Calculated properties

Crystal	Symmetry	Case	Functional	Remark	Result
Al$_{2}$Co$_{3}$Ti$_{2}$	R3m	-	SevenNet-l3i5 (machine-learned potential)	-	lowest zone-center optical phonon frequency (negative if imaginary) 55.23 cm^-1
Au$_{5}$Ni	C2/m	-	r²SCAN	doubtful: two programs disagree under PBEsol	cell parameter a 9.662 Å
LuAlLa$_{2}$O$_{6}$	Pm	-	MACE-MPA-0 (machine-learned potential)	-	arithmetic mean of the Voigt and Reuss shear moduli 36.42 GPa; E$_{Hill}$ 97.07 GPa; Poisson's ratio from the Hill-averaged bulk and shear moduli 0.333; v$_{L}$ (polycrystal) 5.073 km/s; speed of sound (shear waves, polycrystal) 2.541 km/s; Θ$_{D}$ (elastic) 330.4 K
FeRh$_{4}$	R$\bar{3}$m	-	PBEsol	-	elastic constant C$_{13}$ 135.6 GPa; elastic constant C$_{33}$ 514.5 GPa; elastic constant C$_{44}$ 128.2 GPa; largest local magnetic moment (spin contribution) 2.606 μB; Poisson's ratio from the Hill-averaged bulk and shear moduli 0.259; v$_{L}$ (polycrystal) 6.280 km/s
CsO$_{2}$I	C2/c	-	HSE06	-	calculated E$_{g}$ (direct) 3.104 eV; 50th-percentile optical transition energy 8.963 eV
Rb$_{3}$SbF$_{6}$	R3	+1% biaxial strain in the (0001) plane	PBEsol	-	average volume per atom 21 Å3/atom
MnNbZn6	P4/mmm	-	HSE12s	-	calculated E$_{gap}$ 0.0 eV
SnSr$_{2}$	Pnma	-	r²SCAN	-	electron effective mass m* 0.22 m0
SnBa$_{2}$Te$_{3}$	C2/c	at 4.5 GPa	r²SCAN	-	hole conductivity effective mass (directional harmonic mean) 0.718 m0
BeCuGaSe3	Cc	-	PBEsol	-	calculated E$_{g}$ (direct) 0.923 eV
KTaO3	Pm-3m	-2% biaxial strain in the (110) plane	PBEsol	doubtful	hole conductivity effective mass (directional harmonic mean) 1.446 m0
Pd$_{8}$MoV	P4/m	-	SevenNet-0 (machine-learned potential)	-	formation energy from the elements -0.2 eV per atom